Calculated properties

A (100)-oriented surface of CaYSe₂F (space group P4/nmm, tetragonal) (5.9 Å film) was studied in hybrid DFT (HSE06) (remark: doubtful: the cell's symmetry or starting geometry may have kept it from a lower structure), where its CBM depth below vacuum equals 4.65 eV.
Within HSE06@PBE, an isolated sheet of WMoSSe₃ (space group Pm, monoclinic) (2 layers) (remark: doubtful) is found to have a CBM depth below vacuum of 3.97 eV.
A substitutional Ta impurity at the Cu site (TaCu) in Cu₃Sn (space group P6₃/mmc, hexagonal) (1 in 18) was studied in DFT (r2SCAN) (remark: doubtful), where its substitutional energy equals 1.29 eV.
A substitutional Cl impurity at the Se site (ClSe) in Li₃TaSSe₃ (space group R3m, rhombohedral) (1 in 12) was studied in hybrid DFT (HSE06), where its substitutional energy equals 0.55 eV.
A substitutional Ta impurity at the Nb site (TaNb) (site 1 of 2) in monoclinic Nb₆C₅ (1 in 18) was studied in DFT (r2SCAN), where its cell length a equals 5.489 Å, its cell length b equals 9.489 Å, its c equals 5.478 Å, its average distance from the impurity site to the 5 nearest atoms equals 2.196 Å and its ΔV/V (per-atom volumes) equals -0.102 %.
A substitutional P impurity at the As site (PAs) (site 1 of 3) in Al₅As₃Sb₂ (space group R3m, rhombohedral) (1 in 21) was studied in DFT (PBEsol), where its substitutional energy equals -0.14 eV.
Ba₂CaB₂Se₅S (space group P1, triclinic) was studied in DFT (PBEsol), where its atomic volume equals 26.0 Å^3/atom.
Within DFT (LDA), Sn₂Si₆C₇Ge (space group R3m, rhombohedral) is found to have a D(E) averaged from about 0.4 eV below to about 0.4 eV above E_F of 0.101 states/eV per atom.
Within MS-PBEl, ZrTa2MoGe2 (space group Fmm2) is found to have a D(E) averaged from about 0.4 eV below to about 0.4 eV above E_F of 0.686 states/eV per atom.
Within MS-PBEl, a substitutional O impurity at the N site (ON) (next to 6 Hf) in Hf₃ZrCN₂ (space group R3m, rhombohedral) (1 in 8) (remark: doubtful: it includes the strain energy of another functional's geometry) is found to have a substitutional energy of -1.35 eV.
A substitutional Cu impurity at the Au site (CuAu) (site 1 of 2) in BaLaAu₄ (space group I4̄m2, tetragonal) (1 in 20) was studied in DFT (PBEsol), where its substitutional energy equals 0.69 eV.
A (010)-oriented surface of CuBiO₂ (space group C2/m, monoclinic) (5.4 Å film) was studied in hybrid DFT (HSE06), where its ionisation energy equals 5.18 eV.
Within DFT (PBEsol), NiSbO₄ (space group I4₁md, tetragonal) is found to have a D(E) averaged from about 0.4 eV below to about 0.4 eV above E_F of 0.273 states/eV per atom, a spin polarization around the Fermi energy of -1.87 % and a highest spin magnetic moment among all atomic sites of 0.805 μ_B.
Within vdW-DF-cx, an isolated sheet of Ti₂Sn₃S₆Se₄ (space group C2/m, monoclinic) (1 layer) is found to have a WF of 6.04 eV.
Sc₆As₂P₃S (space group P1̄, triclinic) was studied in DFT (PBEsol), where its D(E) averaged from about 0.4 eV below to about 0.4 eV above E_F equals 0.212 states/eV per atom.
A (100)-oriented surface of V₁₀Mn (space group C2/m, monoclinic) (20.6 Å film) was studied in r2SCAN+rVV10, where its E_surf equals 3.30 J/m^2.
A neutral Ag vacancy defect (VAg) in Ca₄PdAu₂Ag (space group R3̄m, rhombohedral) (32-atom cell, from the pure elements) was studied in DFT (LDA) (remark: doubtful: it includes the strain energy of another functional's geometry), where its E_form equals 0.79 eV.
Within PET-OMat-S (machine-learned potential), Ta₅Mn₄Fe (space group P4/mmm, tetragonal) is found to have an E_form of -0.27 eV atom⁻¹.
Within PET-OMat-S (machine-learned potential), a neutral Ag-on-Cu antisite in Ag2Cu (space group P4/mmm) (24-atom cell, Ag-rich) is found to have an E_form of 0.21 eV.
Mn3Co (space group Fm-3m) was studied in DFT (r2SCAN), where its atomic volume equals 13.4 Å^3/atom.
Within MACE-MPA-0 (machine-learned potential), a neutral Au vacancy defect (VAu) in NbMnAu₂ (space group P4/mmm, tetragonal) (32-atom cell, from the pure elements) is found to have an E_form of 1.77 eV.
Ni3In (space group Pm-3m) was studied in DFT (LDA), where its D(E) averaged from about 0.4 eV below to about 0.4 eV above E_F equals 1.191 states/eV per atom and its highest spin magnetic moment among all atomic sites equals 0.218 μ_B.
A substitutional Fe impurity at the Co site (FeCo) in Y₂Ru₃CoSi₄ (space group P4̄m2, tetragonal) (1 in 4) was studied in DFT (PBEsol), where its substitutional energy equals 0.36 eV.
Cs₂Bi₂O₅ (space group P1, triclinic) was studied in MACE-MPA-0 (machine-learned potential), where its arithmetic mean of the Voigt and Reuss shear moduli equals 8.96 GPa, its isotropic Young's modulus in the Voigt–Reuss–Hill (VRH) scheme equals 23.04 GPa and its Hill-averaged Poisson ratio equals 0.286.